DFT results

| crystal | space group | system | theory | remark | result |
|---|---|---|---|---|---|
| AlB2-type MoB2 | - | - | r2SCAN-L | - | density of electronic states g(E) within roughly 0.2 eV on either side of the Fermi level 0.518 states/eV per atom; mean carrier speed at the Fermi energy 6.188 10⁵ m/s |
| Ta2AlC MAX phase | P6_3/mmc, no. 194 | under an applied pressure of 5 GPa | HSE12s+SOC | - | density of electronic states g(E) within roughly 0.2 eV on either side of the Fermi level 0.298 states/eV per atom |
| monoclinic Co3Pt2Cu | C2/m, no. 12 | (001) plane strained biaxially by -0.75% | DFT-r2SCAN | - | density of electronic states g(E) within roughly 0.2 eV on either side of the Fermi level 0.643 states/eV per atom; degree of spin polarisation around EF -55.97 %; largest atomic spin magnetic moment 2.024 Bohr magnetons; E_strain 1.519 meV atom⁻¹; direction-averaged in-plane stress σip (positive for tension) -2.489 GPa |
| orthorhombic Ni2Se | Cmcm, no. 63 | -1% uniaxial deformation along [001] | rVV10 | - | density of electronic states g(E) within roughly 0.2 eV on either side of the Fermi level 1.203 states/eV per atom; E_strain 0.402 meV atom⁻¹; uniaxial stress (tension positive) -0.874 GPa |
| monoclinic In3Sn4 | C2/m, no. 12 | - | OFR2 | - | density of electronic states g(E) within roughly 0.2 eV on either side of the Fermi level 0.521 states/eV per atom |
| Ca2Au4Zn3Ga | P-4m2 | - | TASK | doubtful | density of electronic states g(E) within roughly 0.2 eV on either side of the Fermi level 0.362 states/eV per atom |
| tetragonal PrNiSi | P4/nmm, no. 129 | - | PBEsol+U | doubtful: the run may have ended in a false, metastable or unconverged electronic or spin state | density of electronic states g(E) within roughly 0.2 eV on either side of the Fermi level 1.211 states/eV per atom; degree of spin polarisation around EF 57.94 %; largest atomic spin magnetic moment 2.370 Bohr magnetons |
| Li3In | I4/mmm | on the lattice of Pd3In | LDA+SOC | - | density of electronic states g(E) within roughly 0.2 eV on either side of the Fermi level 0.366 states/eV per atom; mean carrier speed at the Fermi energy 8.270 10⁵ m/s |